Calculated properties

When Nb at the Zn position in wurtzite ZnO (P6_3mc) is calculated with HSE06 (remark: less sure for a partly filled d or f shell; the host's gap may be too narrow), the ε(+3/+2) − E_v is 2.20 eV and the E_c − ε(+3/+2) is 0.34 eV.
We ran r²SCAN-D4/SMD//B3LYP-D4 with no outer waters on the aqueous equilibrium [CeCl(H2O)7]²⁺ + Cl⁻ ⇌ [CeCl2(H2O)7]⁺ (remark: the same calculation in ωB97M-V/SMD missed its lab check; the method's mean absolute error on like measurements is 8.8 log units; Ce's f orbital was held fixed, which can move it by several kJ/mol) and found that its log10 of the complex formation constant at 25 °C is 4.8.
We ran ωB97X-D3(BJ) on gaseous In(OAc)⁺ (doublet, cation of: (acetato)indium) and found that its Hirshfeld charge of the indium atom is 1.01 e, its Hirshfeld charge on the acetato ligand is -0.01 e, its spin population (Hirshfeld) of the indium atom is 0.72 and its Hirshfeld spin population on the acetato ligand is 0.28.
When a Si interstitial defect in α-GeTe (R3m) is calculated with r²SCAN+rVV10 (remark: the spin is unsure; a lower state may be missing; the guest may have taken a host atom's site), the number of unpaired spins in charge state +2 is 0.0.
We ran r²SCAN on a carbon dangling bond with three silicon back bonds near the interface between SiO2 and the polar surfaces of 4H-SiC (0.8 Å into the 4H-SiC from interface 2, the C face, (000-1), of 4H-SiC against SiO2, total charge 0, reaction: C• + HF → C-F + H) (remark: one path at one site in one model; not checked against measurements) and found that its E_a (forward) is 3.18 eV, its reverse barrier is 0.60 eV and its energy of reaction (final minus initial state) is 2.58 eV.
We ran r²SCAN on H interstitial at the Si-core 30° basal Shockley partial dislocation in SiC (P6_3mc) (4H polytype, Burgers vector 1/3⟨1-100⟩, line along ⟨11-20⟩, glide plane (0001), core structure: glide set, with its core atoms paired along the line, one defect per 12.3 Å of line) and found that its shortest bond length of H at the dislocation core in the +1 charge state is 1.5 Å, its Löwdin Q(H), core site, charge state +1 is -0.18 e, its lowest-energy site to core center distance (q = +1) is 0.4 Å and its excess Voronoi cell volume in the defect-free core at its preferred segregation site (charge state +1) is 2.4 %.
We ran rev-vdW-DF2 on MoI2* → MoI* + I* on Mo(321) (remark: this method puts whole depositions too far uphill) and found that its ΔE_r (each adsorbed species calculated separately) is 0.05 eV.
We ran PBEsol on the asymmetric 52.2° grain boundary (5 -11 3)/(-5 -9 7) (Σ31) in L12 Al3Sc (remark: not checked against measurements) and found that its E_GB is 1.03 J/m^2.
When a C atom (in C11H21O2; bonded to H, O and 2 C) of reacted 2,2,6,6-tetramethyl-3,5-heptanedione (enol) (turned into C11H21O2 (with H from the slab, on Si)) on (2×1)-reconstructed Si(100) surface with each dimer atom capped by one H (coverage = 0.42/nm2) is calculated with r²SCAN ΔSCF on r²SCAN+rVV10 geometries (remark: its lab check passed, but had no case like this; other products may be lower), the C 1s XPS binding energy referred to the vacuum level of the surface before adsorption and calibrated to a single measured peak is 290.78 eV.
We ran PBEsol (partly with r²SCAN force constants) + T-matrix and Boltzmann transport on Y at a substitutional site in cubic diamond (C) (N_defect = 1e20 cm^-3, charge state -1, free-carrier scattering omitted) (remark: the same calculation in r2SCAN missed its lab check on dopants that give free carriers; from a small supercell, whose images affect the defect strongly) and found that its phonon thermal conductivity at 300 K with mean free paths limited to 20 nm by boundary scattering is 60.4 W m⁻¹ K⁻¹, its phonon thermal conductivity at 300 K with mean free paths limited to 100 nm by boundary scattering is 152 W m⁻¹ K⁻¹ and its phonon thermal conductivity at 300 K with mean free paths limited to 1000 nm by boundary scattering is 271 W m⁻¹ K⁻¹.
We ran r²SCAN ΔSCF on r²SCAN+rVV10 geometries on a W atom (in Cl3OW; bonded to O and 3 Cl, and to 2 Ru of the surface) of reacted WOCl4 (split into Cl3OW (on Ru) and Cl (on Ru)) on pristine ruthenium (0001) substrate (coverage = 0.99/nm2) (remark: not checked against measurements; other products may be lower; less sure for a transition metal in a compound) and found that its vacuum-referenced W 4f7/2 BE shift (WF of the adsorbate-free surface added) from W coordinated to O and 4 Cl in WOCl4 vapor is -5.13 eV, its initial-state part of the W 4f7/2 shift (relative to W bonded to O and 4 Cl in gaseous WOCl4, after adding the adsorbate-free surface's work function) is -1.90 eV and its final-state (screening) part of the W 4f7/2 shift (relative to W bonded to O and 4 Cl in gaseous WOCl4, after adding the adsorbate-free surface's work function) is -3.23 eV.
We ran TASK on r²SCAN geometries on β-Ga2O3 (C2/m) with Ge on 4.17% of the Ga sites (1.6×10²¹ cm⁻³) (periodic array of neutral dopants, site beside 4 O, at the undoped r2SCAN lattice, site symmetry m, no spin-orbit coupling) (remark: not checked against measurements; another form is close in energy, and other methods may prefer it) and found that its band velocity at the Fermi surface normalized to the undoped band's (corrected for the dopant array's band folding) is 0.99, its unfolded spectral weight at the Fermi level is 91 %, its Ge character of the band at the Fermi surface is 7.8 % and its projection of the pristine host band onto the atom the dopant replaces, at the Fermi surface is 2.2 %.
We ran HISS on O vacancy close to the GaN(0001)/HfO2 interface (GaN(0001)/a-HfO2, Ga face, interface 1, 2.5 Å into a-HfO2, site coordinated by 3 Hf) (remark: one site in one model; a metastable level in HSE06; the defect moves or rebonds away from this site; the same calculation in HSE06 missed its lab check) and found that its E(+1/0) − E_V, with E_V of GaN is 3.37 eV.
When bond cleavage in adsorbed SiClN(C(CH3)(NCH(CH3)2))(CH(CH3)2) yielding the adsorbates SiN(C(CH3)(NCH(CH3)2))(CH(CH3)2) and Cl on CoSi(100) with mixed Co/Si termination is calculated with harmonic transition-state theory on rev-vdW-DF2 (remark: this method missed its lab check on barriers), the log10(k_f/s⁻¹) at 200 °C is 9.7, the log10(k_f/s⁻¹) at 300 °C is 10.3, the log10(k_f/s⁻¹) at 400 °C is 10.8 and the log10 of the reverse reaction rate per site in s⁻¹ at unit coverages and 300 °C is 11.4.
We ran r²SCAN on Ir (Fm-3m) (in shear on (110) along [001], other stresses relaxed) and found that its bond length d of the most stretched Ir–Ir pair at a shear strain of 0% is 2.718 Å, its bond length d of the most stretched Ir–Ir pair at a shear strain of 1.4% is 2.731 Å, its bond length d of the most stretched Ir–Ir pair at a shear strain of 3.5% is 2.753 Å, its bond length d of the most stretched Ir–Ir pair at a shear strain of 7% is 2.791 Å and its bond length d of the most stretched Ir–Ir pair at a shear strain of 10.5% is 2.833 Å.
We ran optB86b-vdW on r²SCAN geometries on vacancy-mediated migration of W in Ti2CN (I4_1/amd) (alloy with ordered site occupancy, diffusing atom at a Ti lattice site, forming a pair with a missing Ti atom) (remark: not checked against measurements) and found that its solute–vacancy binding energy (positive = attractive) is 0.44 eV.
When (O2)_i in a-InGaZnO4 (270 K/ps quench) is calculated with r²SCAN (remark: a learned potential made the glass; not checked against measurements, and a related check on crystals missed), the standard deviation among sites neighboring voids of the 0/-2 charge-state transition level is 0.16 eV, the standard deviation among sites neighboring voids of the 0/-1 charge-state transition level is 0.24 eV and the standard deviation among sites neighboring voids of the -1/-2 charge-state transition level is 0.23 eV.
When an O atom (bonded to C, and to Al of the surface) of intact adsorbed acetylacetone (enol) on non-crystalline Al2O3 carrying 7.2 fluorine atoms per nm² of surface (coverage = 0.90/nm2) is calculated with r²SCAN+rVV10 (remark: one small patch, and a learned potential made the glass; the surface is metastable, as it has a lower form), the O–C bond length is 1.28 Å, the O–Al bond length to the surface is 1.81 Å and the height h above the top non-H atom of the adsorbate-free slab is 0.2 Å.
When the aqueous complexation reaction [Pt(H2O)4]2+ + C2H3N3 = [Pt(C2H3N3)(H2O)3]2+ + H2O (ligand, in any protonation state: 1,2,4-triazole) is calculated with ωB97M-V/C-PCM//B3LYP-D4 with no outer waters (remark: the same calculation in ωB97M-V/SMD missed its lab check), the log10 of the complex formation constant at 25 °C is 16.5.
When wurtzite GaN with Be on 16.7% of the cation sites and Si on 16.7% of the cation sites (stress-free, one quasi-random Ga32Be8Si8N48 cell) is calculated with r²SCAN (remark: not checked against measurements), the cell parameter a is 3.091 Å and the lattice parameter c is 5.022 Å.
When the isolated neutral Nb–Pt diatomic system (screened-to-unscreened ratio of the internuclear potential, for the lowest state found) is calculated with scalar-relativistic r²SCAN (remark: not checked against measurements), the screening function at an interatomic distance of 0.35 Å is 0.0814, the screening function at an interatomic distance of 0.4 Å is 0.0639, the screening function at an interatomic distance of 0.45 Å is 0.0502, the screening function at an interatomic distance of 0.5 Å is 0.0395, the screening function at an interatomic distance of 0.6 Å is 0.0256 and the screening function at an interatomic distance of 0.7 Å is 0.0173.
We ran HSE06 on interstitial H next to interstitial O in hexagonal La2O3 (P-3m1) (in its lowest form at each charge) (remark: the same atoms are lower as another defect; the pair may not be bound; not checked against measurements) and found that its relaxation volume (charge state +2, electron reservoir at the VBM) is 23.4 Å3 and its Ω_rel for q = +2 with E_F at the conduction-band minimum is 25.0 Å3.
When Ta at the Hf position in HfZrO4 (Pc) (ordered alloy, lowest-energy configuration for each charge state) is calculated with HSE06 (remark: the supercell may bias an open shell's anisotropy; not checked against measurements), the change in formation energy per unit tensile biaxial strain in the (001) plane for charge state -1 with the Fermi level at the valence band maximum is -5 meV/% and the linear coefficient of E_f(ε) for uniaxial stress in the [100] direction, ε > 0 in tension, charge state -1, ε_F at the VBM is 32 meV/%.
We ran scalar-relativistic r²SCAN on an isolated pair of neutral Na and Ti atoms (lowest electronic state found, relative to the separate atoms) (remark: not checked against measurements) and found that its two-body interaction energy at 0.125 Å separation is 11898.8 eV, its two-body interaction energy at 0.15 Å separation is 8655.1 eV, its two-body interaction energy at 0.2 Å separation is 4963.2 eV, its two-body interaction energy at 0.25 Å separation is 3102.5 eV, its two-body interaction energy at 0.3 Å separation is 2089.5 eV and its two-body interaction energy at 0.35 Å separation is 1489.4 eV.
When the gas-phase reaction SiF2Br2⁻ → SiF2Br + Br⁻ is calculated with ωB97M-V//ωB97X-D3(BJ) (remark: not checked against measurements), the ΔE_diss(0 K) is 1.73 eV.
When reacted GaEt3 (split into C4H10Ga (on W) and C2H5 (on W)) on pristine tungsten (110) substrate (coverage = 0.88/nm2) is calculated with r²SCAN on r²SCAN+rVV10 geometries (remark: other products may be lower), the adsorbate-modified work function is 3.95 eV.
When one Xe atom in low-density non-crystalline SiO2 (lowest-energy solute site in one amorphous cell, centred 3.6 Å from the nearest atom of the solute-free host, minimum solute–host separation r(Xe–O) = 3.62 Å) is calculated with rev-vdW-DF2 on r²SCAN+rVV10 geometries (remark: not checked against measurements; the glass is a bond-switching model), the solution energy (relative to the free gas, negative if bound) is -0.33 eV.
We ran HSE06 on r²SCAN geometries on an O atom (bonded to 4 In at 2.16 to 2.37 Å) in amorphous phase of In-Ga-Zn-O with 3:1:1 cation stoichiometry (defect-free, melt-quenched sample 4) (remark: such values missed their lab check; a learned potential made the glass) and found that its ¹⁷O quadrupole coupling C_Q (eQV_zz/h) is 2.58 MHz.
We ran HSE06 on r²SCAN geometries on an O atom (bonded to 1 Ga and 2 Zn; 3.07 Å from the defect) at an O vacancy holding one H (charge +1; as H on metal; the missing O was bonded to 2 Ga and 1 Zn; nearest metals Ga at 1.8 Å, Zn at 2.0 Å, Ga at 2.5 Å, Zn at 3.1 Å and Ga at 3.3 Å) in amorphous oxide of Ga and Zn in the atomic ratio 2:1 (remark: such values missed their lab check; a learned potential made the glass) and found that its ¹⁷O quadrupole coupling C_Q (eQV_zz/h) is 5.28 MHz.
We ran ωB97M-V/SMD//B3LYP-D4 on HF-mediated Ge–Si bond scission in the SiGe model cluster GeH(SiH3)F-SiH3 in water (extra explicit waters: 3, etchant: 1 M, mechanism: associative) (remark: this method missed its lab check) and found that its ΔE_el(separated reactants → reactant complex) is -28.7 kJ/mol, its electronic energy of the first saddle point (Ge–F bond making with 2 H transfers) relative to the separated-reactant asymptote is -15.2 kJ/mol, its electronic energy of the adduct intermediate relative to the separated reactants is -15.1 kJ/mol, its electronic energy of TS2 (Ge-Si bond cleavage and H transfer) relative to the separated reactants is 114.5 kJ/mol and its electronic energy of the exit-channel complex relative to the separated-reactant asymptote is -54.7 kJ/mol.
We ran G0W0@r²SCAN + r²SCAN relaxation energies on vanadium (V, which isn't a vacancy) on Be's site in wurtzite BeO (P63mc) (remark: less sure for a partly filled d or f shell; an unsure finite-size correction; the host's gap may be too narrow; a doubtful quasiparticle; not converged with the cell's size; not checked against measurements) and found that its ε(+3/+2) − E_v is 1.51 eV.
We ran ωB97X-D3(BJ) on gaseous SiF3(OSiMe3)⁻ (doublet, anion of: trifluoro(trimethylsiloxy)silane) (remark: the ion is at best metastable) and found that its shortest distance from the central silicon atom to a ligand fluorine atom is 1.647 Å, its longest Si(center)–F(ligand) distance is 1.717 Å, its central atom–ligand distance d(Si–O) is 1.681 Å, its smallest F-Si-F angle (at the central atom) is 93 degrees, its largest F-Si-F angle (at the central atom) is 165 degrees and its smallest F-Si-O angle (at the central atom) is 95 degrees.